- SiC, P substituting for Si in a sheet, 2.78% P: WC total magnetic moment per cell 0.999 μB, maximum local spin moment 0.164 μB
- BaAl4Se7 (space group Pc), neutral Al vacancy (site 1 of 4), 24-atom cell: DFT (PBEsol) total magnetic moment per cell 1 μB, maximum local spin moment 0.233 μB
- Nb4W3Mo4 (space group C2/m), (110) surface, 13.3 Å film: SOGGA electron work function 4.28 eV
- CoI₃ (space group C2/m), neutral vacancy on the I sublattice (VI) (site 1 of 2), 32 atoms per supercell: DFT (r2SCAN) total magnetic moment per cell 3 μB, maximum local spin moment 1.461 μB
- HfMgPd₂ (space group Fm3̄m), substitutional Mn on the Hf site (MnHf), site fraction 1/8: hybrid DFT (HSE06) energy of substitution 0.28 eV
- (010) AsIrTe surface (space group Pca2₁), 12.3 Å thick: DFT (r2SCAN) computed Eg 0.70 eV
- Hf2Ti2N3 (space group P-1): HSEsol near-Fermi-level density of states (DOS, window half-width ≈ 0.4 eV) 0.334 states/eV per atom
- Pd₇Ru (space group Fm3̄m), substitutional Ni on the Ru site (NiRu), site fraction 1/4: DFT (PBEsol) lattice parameter a 7.707 Å, mean distance between the dopant and its 12 nearest neighbours 2.726 Å, relative change in volume per atom -0.473 %
- D022 MoNi3 (space group I4/mmm), neutral Mo vacancy, 36-atom cell: DFT (r2SCAN) near-Fermi-level density of states (DOS, window half-width ≈ 0.4 eV) 0.756 states/eV per atom
- HfIn₃Pd₁₂ (space group P4/mmm), substitutional Li on the Pd site (LiPd) (site 2 of 5), site fraction 1/24: DFT (PBEsol) energy of substitution -0.49 eV
- BaO₅Se₂ (space group C2/c), neutral Cu interstitial defect (Cuᵢ), 32 atoms per supercell: HSE06+D3(BJ) computed maximum bandgap in the neighbourhood of the Fermi energy 2.255 eV, computed E_gap (HOMO-LUMO) 2.255 eV, total magnetic moment per cell 1 μB, maximum local spin moment 0.409 μB
- Sc5Ge3 (space group P63/mcm), Hf substituting for Sc (8-fold site), 1 in 20: DFT (r2SCAN) lattice parameter a 7.935 Å, lattice parameter c 5.887 Å, mean distance between the dopant and its 8 nearest neighbours 2.866 Å, relative change in volume per atom -0.261 %
- Bi₂Cs₂Pd (space group Cmcm): PET-OMat-S (machine-learned potential) atomic volume 43.5 Å3/atom
- CO₂Zr₆ (space group P3̄1m): DFT (r2SCAN) atomic volume 16.3 Å3/atom
- (100) LuPb₂ surface (space group I4/mmm), 11.5 Å thick: MS0 (remark: doubtful: it includes the strain energy of another functional's geometry) surface energy per unit area 0.79 J/m^2
- (101̄0) CdSe₃Zn₂ surface (space group P31m), 6.1 Å thick: hybrid DFT (HSE06) IP 6.34 eV